First-principles data

At the PBEsol level, hcp K (P63/mmc) shows a min. optical phonon freq. at Γ (imag. as negative) of 33.24 cm^-1. At the PBEsol level, Mg4ZrN4 (P-43m) shows a min. optical phonon freq. at Γ (imag. as negative) of 213.5 cm^-1. At the MACE-MPA-0 (machine-learned potential) level, B1 yttrium monoselenide (under biaxial strain of +1.2% in the (001) plane) shows a min. optical phonon freq. at Γ (imag. as negative) of 156.5 cm^-1. According to PET-MAD-S 1.6 (machine-learned potential), LiSAF (P312) has a min. optical phonon freq. at Γ (imag. as negative) of 93.22 cm^-1. At the GFN1-xTB (tight binding) level, SnSi3C4 (P-43m) (+0.5% uniaxial deformation along [111]) shows a min. optical phonon freq. at Γ (imag. as negative) of 188.5 cm^-1. According to PBEsol, NaLiZrMoO6 (R3) (in the NaLiTiMoO6 lattice) has a min. optical phonon freq. at Γ (imag. as negative) of 135.6 cm^-1 and a one-third of the trace of the high-frequency dielectric tensor of 5.883. According to PBE, SnSi2Ge3 (I-4m2) (+1% biaxial strain in the (001) plane) has a min. optical phonon freq. at Γ (imag. as negative) of 59.14 cm^-1. According to PBE, Cu2InGaO4 (P-3m1) ((0001) in-plane biaxial strain of +2.4%, no out-of-plane cell relaxation) has a min. optical phonon freq. at Γ (imag. as negative) of 46.27 cm^-1. At the PBEsol level, SiGe (Imm2) shows a min. optical phonon freq. at Γ (imag. as negative) of 96.17 cm^-1. At the PBE+D3(BJ) level, LiCuBr2 (P-4m2) ((001) in-plane biaxial strain of +1.5%, no out-of-plane cell relaxation) shows a min. optical phonon freq. at Γ (imag. as negative) of 71.63 cm^-1, a one-third of the trace of the high-frequency dielectric tensor of 3.996 and a static refractive index n(0) averaged over directions of 1.999. According to PBE+D3(BJ), tantalum diselenide (P63/mmc) has a min. optical phonon freq. at Γ (imag. as negative) of 27.50 cm^-1. According to LDA, MgZnO2 (P4/mmm) (-1% uniaxial strain along [100]) has a min. optical phonon freq. at Γ (imag. as negative) of 192.0 cm^-1 and a one-third of the trace of the high-frequency dielectric tensor of 4.133.